Simulation summary

formula	space group	case	method	remark	result
Pt9AlSn2	P4/mmm	neutral Al-on-Sn antisite, 24-atom cell	LDA	-	density of states within about 0.4 eV of the Fermi energy 0.480 states/eV per atom
Nb₂V₃Al	R3̄m	Hf_{V} defect, 1 in 12	MGGAC	-	density of states within about 0.4 eV of the Fermi energy 0.980 states/eV per atom
TiW₄(110) surface	I4/m	5.0 Å film	PBEsol	-	E_surf 4.07 J/m2
α-Sn	Fd3̄m	Fe_{Sn} defect, 3.12% Fe	BLYP	doubtful	spin polarization near the Fermi level -14.70 %; total magnetization of the cell 4.447 μB
Ta₈SeS₃	I4mm	-	mBEEF	-	density of states within about 0.4 eV of the Fermi energy 0.501 states/eV per atom
BaSrPd₂P₂(112̄0) surface	P3̄m1	6.2 Å film	HSE06	-	electron work function 2.87 eV
Cs₂ScTlI₆	R3̄	Se_{I} defect, 1 in 18	HLE17	doubtful: the moment doesn't fit the electron count, so bands are partly filled on this k-mesh	total magnetization of the cell 1.109 μB; largest local magnetic moment (spin contribution) 0.435 μB
ScVCr₂O₆	R3	neutral Sc_{Cr} defect (site 2 of 2), 40-atom cell, from the pure elements	r2SCAN+rVV10	doubtful: it includes the strain energy of another functional's geometry	energy of formation -3.31 eV
MoCoSi	Pnma	-	r2SCAN	-	density 8.184 g/cm³; mean distance to the closest neighbouring atom 2.336 Å; lattice parameter a 6.019 Å; length of lattice vector b 3.586 Å; lattice parameter c 6.881 Å; mean separation ⟨d⟩ between molybdenum and its 11 closest neighbors 2.680 Å
Ga3As2Sb	P21	Si substituting for Ga (site 1 of 3), 1 in 12	HSE06	-	calculated widest gap in the density of states around E_F 0.492 eV; calculated ε(lowest unoccupied) − ε(highest occupied) 0.000 eV
AlAsSiS	P3m1	2D form, 3 layers	MS-PBEl	doubtful	E_vac − E_CBM 5.29 eV
Pt4S5Te3	Pm	-	r2SCAN+D3(BJ)-ATM+SOC	-	density of states within about 0.4 eV of the Fermi energy 0.234 states/eV per atom
MgZnPb₆S₈	P1̄	-	PBEsol	-	formation enthalpy -0.62 eV atom⁻¹
AuAsTe	P2₁/c	-	TM	-	volume 25.5 Å^3/atom
VWSi₄	P4/mmm	-	PET-MAD-S 1.6 (machine-learned potential)	without LO-TO splitting	highest Γ-point phonon frequency 449 cm-1
Co₂Ni(001) surface	I4₁/amd	5.2 Å film	HSE06	doubtful: it includes the strain energy of another functional's geometry	E_surf 1.49 J/m2